| Compound | Symmetry | Theory | r2SCAN band gap with spin-orbit coupling [eV] | experiment |
|---|---|---|---|---|
| ZnSiF6·6H2O | R-3 | r2SCAN with spin–orbit coupling | 5.85 | - |
| Ti<sub>2</sub>ON<sub>2</sub> | P1 | r2SCAN with spin–orbit coupling | 1.25 | - |
| KBiHgF6 | P-31c | r2SCAN with spin–orbit coupling | 3.78 | - |
| wadsleyite (magnesium orthosilicate) | Imma | r2SCAN with spin–orbit coupling | 5.59 | Mg2SiO4 (forsterite, Pnma): band gap = 8.8 eV (298 K, approximate value) |
| LiHI | C2/m | r2SCAN with spin–orbit coupling | 4.99 | - |
| TcAlGe | I4mm | r2SCAN with spin–orbit coupling | 0.44 | - |
| C11H20PPd | P-1 | r2SCAN with spin–orbit coupling | 2.41 | - |
| 8H-silicon carbide | P6<sub>3</sub>mc | r2SCAN with spin–orbit coupling | 2.13 | band gap = 2.86 eV (8H, indirect, exciton gap) |
| CaMgSc4S8 | R3m | r2SCAN with spin–orbit coupling | 2.41 | - |
| Ac<sub>2</sub>CdN<sub>2</sub>Br<sub>2</sub> | C2/m | r2SCAN with spin–orbit coupling | 2.88 | - |
| Cs<sub>2</sub>NaAsF<sub>6</sub> | Fm-3m | r2SCAN with spin–orbit coupling | 4.92 | - |
| NaAg<sub>2</sub>Br<sub>3</sub> | I4/mmm | r2SCAN with spin–orbit coupling | 1.69 | - |